Ba2VN3 (010) surface (space group Cmce) by r2SCAN meta-GGA -> surface energy 0.50 J/m^2
Ga2GeTe (space group I-42d), (101) surface by DFT (PBEsol) (remark: may be polar) -> surface energy 0.68 J/m^2